{"compound": "orthorhombic Ga₄SnSb₂S", "space_group": "Fmm2, orthorhombic", "method": "DFT (PBEsol)", "ρ_calc [g/cc]": 5.238, "mean nearest-neighbour (NN) spacing [angstrom]": 2.541, "unit-cell edge length a [angstrom]": 8.458, "b-axis length [angstrom]": 25.30, "unit cell dimension c [angstrom]": 11.97, "average distance from S to its 4 nearest neighbors [angstrom]": 2.503}
{"compound": "hexagonal Ba₄SrInGa₅", "space_group": "P-6m2, hexagonal", "method": "SG4", "density of states N(E) averaged over approximately EF ± 0.4 eV [states/eV per atom]": 0.591}
{"compound": "(11-20) trigonal RbCrSe₂ surface", "space_group": "P-3m1, trigonal", "system": "slab thickness = 3.8 Å", "method": "HSEsol", "total magnetic moment per atom [μB per atom]": 0.8}
{"compound": "MnFe2Ni", "space_group": "P-6m2", "method": "DFT (PBEsol)", "remark": "doubtful; without LO-TO splitting", "highest phonon wavenumber at q = 0 (without LO–TO splitting) [cm^-1]": 308}